Calculated properties

At the HSE06 ΔSCF on r2SCAN+rVV10 geometries level, a C atom (bonded to 2 H and 2 C) of gaseous propane (C3H8) (single molecule in vacuum) shows a core-level C 1s binding energy (from the vacuum level, calibrated to one measured line) of 290.69 eV and a core-level C 1s binding-energy shift (relative to C bonded to 4 H in gaseous CH4) of -0.15 eV. At the rev-vdW-DF2 level, GaCl₃/(2×2)-O/Ir(111) with a quarter monolayer of fcc-site O (coverage 0.98 per nm², reacted: split into GaCl2 (on Ir) and Cl (on Ir), 1 Ga-Cl bond opened) (remark: not checked against measurements; counts from the monomer, though the vapour can be largely dimers; other products may be lower) shows a reactive adsorption energy from the gas (negative if exothermic) of -2.08 eV. According to DD-r2SCAN, a F–C defect pair (F(O)–C(O)) in ferroelectric orthorhombic hafnia (lowest-energy configuration for each charge state) (remark: not checked against measurements) has a relaxation volume (charge +1, Fermi level at the valence band top) of 6.8 Å³, a relaxation volume (charge +1, Fermi level at the conduction band bottom) of 8.6 Å³, a slope of the formation energy with tensile biaxial strain in the (001) plane (charge +1, Fermi level at the valence band top) of -85 meV/% and a slope of the formation energy with tensile strain under uniaxial stress along [100] (charge +1, Fermi level at the valence band top) of 30 meV/%. According to RPBE//rev-vdW-DF2, CH₃O(ads) on O-precovered Ru(0001) with an O areal density of 11.8 × 10^14 cm⁻² (supercell area of 1.02 nm²) (remark: the same calculation in rev-vdW-DF2 missed its lab check on clean surfaces) has a formation energy (against CH4(g), H2O(g) and H2(g)) of 1.92 eV and a change in adsorption energy from the clean surface (positive if weaker) of 0.74 eV. According to harmonic transition-state theory on rev-vdW-DF2, SiH₂F₂* → SiHF₂* + H* on Mo(111) (remark: this method missed its lab check on barriers; it probably has a faster way to split) has a log10 of the forward rate constant in s⁻¹ (200 °C) of 12.6, a log10 of the forward rate constant in s⁻¹ (300 °C) of 12.7, a log10 of the forward rate constant in s⁻¹ (400 °C) of 12.7, a log10 of the backward rate constant in s⁻¹ (300 °C, per site at unit coverages) of 2.6 and a log10 of the reaction probability per collision from the gas (300 °C) of 0.0. According to r2SCAN, an O atom (bonded to 3 In; 3.21 Å from the defect) at an O vacancy holding one H (charge -1; as H on metal; the missing O was bonded to 1 In and 3 Ga; nearest metals Ga at 2.0 Å, Ga at 2.2 Å, Ga at 2.5 Å, In at 2.5 Å and In at 2.9 Å) in InGaZnO₄ with an amorphous structure (remark: not checked against measurements; a learned potential made the glass; metals trap two of the electrons, and in HSE06 such forms are almost never as stable as charge +1; without the cell's charged background, about 0.2 eV higher per unit of positive charge; with the core hole its sign may differ) has an initial-state O 1s binding-energy shift (relative to its element's mean in the defect-free film) of -0.32 eV and an initial-state O 1s binding-energy shift (relative to the same atom without the defect) of 0.24 eV. According to ωB97X-D3(BJ) (ωB97X-V for some structures), the gas-phase ligand exchange WF6 + AlI3 → WF5I + AlFI2 has a transition-state entropy at 298 K and 1 bar (relative to the separated reactants, singlet path) of -154.0 J/(mol K) and a zero-point contribution to the transition-state enthalpy (relative to the separated reactants, singlet path) of 1.5 kJ/mol. According to r2SCAN, the (21-30)-oriented 180° domain wall in ZnS with the wurtzite structure (IDB* structure, kink-kink separation 2.5 cells, kink-mediated wall motion using the existing kinks, ε_biax = -4% (⊥ polar axis)) (remark: not checked against measurements) has a wall energy of 239.4 mJ/m², a barrier for the whole wall to move one step of 118.1 mJ/m² and a change in polarization across the wall of 142.8 μC/cm². At the scalar-relativistic PBE0 level, an isolated pair of neutral Sc and Bi atoms (lowest electronic state found, classical scattering by the repulsive part of the potential, by centre-of-mass energy) (remark: not checked against measurements) shows a momentum-transfer cross section (at 100 eV) of 5.14 Å², a momentum-transfer cross section (at 300 eV) of 3.11 Å², a momentum-transfer cross section (at 1000 eV) of 1.65 Å² and a momentum-transfer cross section (at 3000 eV) of 0.863 Å². According to RPBE//r2SCAN+rVV10, a full inhibitor layer of pyrrole (bound by pyrrole → C4H4N* + ½ H2) on clean Cu(111) (grafting density 4.0 molecules/nm², 1.48 nm² simulation cell) (remark: r2SCAN+rVV10 missed its lab check on layers' densities and losses; the full layer is unfavourable at 200 °C and 100 Pa) has a mean reaction energy per molecule of 1.13 eV and a reaction energy of putting back the most weakly held molecule of 1.40 eV. According to RPBE//rev-vdW-DF2, SiH4 adsorbed on Ni-terminated δ-Ni2Si(100) (axes b < a < c) precovered with 1.9 (EtCp) per nm² (supercell area of 1.57 nm²) (remark: the same calculation in rev-vdW-DF2 missed its lab check on clean surfaces; it may split as it lands) has an adsorption energy (negative if bound) of -0.53 eV. According to r2SCAN ΔSCF on r2SCAN+rVV10 geometries, a C atom (bonded to O, and to 2 Si and Ti of the surface) of intact adsorbed CO on pristine C54 TiSi₂(001) (coverage 0.64 × 10¹⁴ cm⁻²) (remark: its lab check passed, but had no case like this; the thin slab distorts; the surface is metastable, as it has a lower form) has a core-level C 1s binding energy (from the Fermi level, calibrated to one measured line) of 283.98 eV. At the RPBE//r2SCAN+rVV10 level, the etch step *ReF5 + *F → ReF6(g) (the Re is an adatom, and takes F from the terrace) on Re(0001) with 3.8 F/nm² on the terrace (1.05 nm² supercell) (remark: not checked against measurements; a higher saddle may lie on the way) shows an activation barrier of 1.09 eV. At the ωB97M-V//ωB97X-D3(BJ) level, gaseous RhH3⁻ (anion of: rhodium trihydride) shows a ground-state spin multiplicity of 2. According to ωB97M-V//ωB97X-D3(BJ), the gas-phase ion-pair formation e⁻ + IrH → Ir⁺ + H⁻ + e⁻ (remark: not checked against measurements; includes a large, rough spin-orbit shift; a ground state's spin is unsure) has a thermochemical threshold energy at 0 K of 11.13 eV. According to transition-state theory on r2SCAN+rVV10, the reaction O-H* + SiH3(NSi2H6) → O-SiH3* + disilazane on amorphous SiO₂ surface with an OH density of 4.1 nm⁻² (at a gas pressure of 10 Pa, in a 1.45 nm² simulation cell) (remark: this method missed its lab check on sticking probabilities; one patch of a glass that a learned potential made; the slab has a lower form) has a log10 of the net rate per site in s⁻¹, ignoring competing reactions (150 °C) of -1.3, a log10 of the net rate per site in s⁻¹, ignoring competing reactions (250 °C) of -1.5, a log10 of the net rate per site in s⁻¹, ignoring competing reactions (350 °C) of -1.6 and a log10 of the net rate per site in s⁻¹, ignoring competing reactions (450 °C) of -1.7. At the HSE06 level, a Si dangling bond with mixed back-bonding (two C, one N) near nitrided-SiO₂-covered 4H-SiC(11-20) (interface 2, 0.7 Å inside the 4H-SiC) (remark: one site in one model; this method failed its lab check) shows a vertical level above valence band of 4H-SiC (charge +1 to 0) of 2.38 eV, a relaxation energy after the vertical transition (charge +1 to 0) of 0.98 eV, a vertical level above valence band of 4H-SiC (charge 0 to +1) of 0.42 eV, a relaxation energy after the vertical transition (charge 0 to +1) of 0.99 eV and a mass-weighted displacement ΔQ between the charge states (+1/0) of 1.9 amu^½ Å. At the r2SCAN on r2SCAN+rVV10 geometries level, a Zn atom (in CH3Zn; bonded to C, and to 2 Ni and Al of the surface) of reacted ZnMe2 (split into CH3Zn (on Al and Ni) and CH3 (on Al and Ni)) on clean (110) surface of NiAl (coverage 1.08 × 10¹⁴ cm⁻²) (remark: other products may be lower) shows a Bader charge of Zn (ground state) of 0.40 e, a Bader charge of Zn (with the core hole, counting its charge) of 0.59 e and an adsorbate's gain of Bader electrons with the core hole (which overstates the charge transfer) of 0.84. According to optB88-vdW//rev-vdW-DF2, Al–ligand bond scission in Al(CH₃CH(CH₂)CH₃)3* giving Al(CH₃CH(CH₂)CH₃)2* + CH₃CH(CH₂)CH₃* on the Al/Ir termination of IrAl(110) (remark: the same calculation in rev-vdW-DF2 missed its lab check; no saddle, as the path falls straight to the products; the top lies below the separated reactants or products) has an energy of the proposed path's top above the adsorbed reactant of -0.07 eV and an energy of the proposed path's top relative to the gas-phase reactant of -1.97 eV. At the optB88-vdW//r2SCAN+rVV10 level, the reaction O-H* + Mo(NMe2)4 → O-Mo(NMe2)3* + HNMe2 (Mo(NMe2)4 = tetrakis(dimethylamido)molybdenum) on hydroxylated monoclinic ZrO₂(-111) facet bearing 4.5 bridging OH groups per square nanometer (surface cell area 1.33 nm²) (remark: not checked against measurements; its electronic state is in doubt; the gaseous product is hardly bound there) shows a reaction energy (from the separated reactants to the adsorbed products) of -0.97 eV. According to PBEsol, interstitial H (Hᵢ) diffusion in anatase titania (path: the lowest for long-range travel within one plane, charge +1) (remark: a rival form or path lies close; not checked against measurements) has a lowest principal value of the saddle's elastic dipole less the ground state's orientation average (positive if it expands the crystal) of 0.1 eV, a middle principal value of the saddle's elastic dipole less the ground state's orientation average (positive if it expands the crystal) of 0.5 eV and a highest principal value of the saddle's elastic dipole less the ground state's orientation average (positive if it expands the crystal) of 3.3 eV. At the ωB97M-V//ωB97X-D3(BJ) level, electron attachment to an isolated WO(OH)₂ molecule with dissociation into neutral WO(OH) and the OH⁻ anion (remark: not checked against measurements) shows a thermochemical threshold energy at 0 K of 3.66 eV. According to r2SCAN, a Zn atom (bonded to 4 O; 3.79 Å from the defect) at an O vacancy (charge 0; the missing O was bonded to 1 In and 2 Ga; nearest metals In at 1.4 Å, Ga at 2.0 Å, Ga at 2.5 Å, Zn at 3.5 Å and Ga at 3.5 Å) in amorphous 2:3:1 indium-gallium-zinc oxide (remark: not checked against measurements; a learned potential made the glass; with the core hole its sign may differ) has an initial-state Zn 1s binding-energy shift (relative to its element's mean in the defect-free film) of 0.21 eV and an initial-state Zn 1s binding-energy shift (relative to the same atom without the defect) of -0.06 eV. At the r2SCAN level, an O atom (bonded to 1 In, 1 Ga and 1 Zn; 3.34 Å from the defect) at an O vacancy (charge 0; the missing O was bonded to 1 In, 1 Ga and 2 Zn; nearest metals Ga at 1.7 Å, Zn at 1.9 Å, Zn at 2.0 Å, In at 2.9 Å and Ga at 3.2 Å) in amorphous In-Ga-Zn oxide (In:Ga:Zn = 4:2:3) (remark: not checked against measurements; a learned potential made the glass; with the core hole its sign may differ) shows an initial-state O 1s binding-energy shift (relative to its element's mean in the defect-free film) of -0.46 eV and an initial-state O 1s binding-energy shift (relative to the same atom without the defect) of 0.05 eV.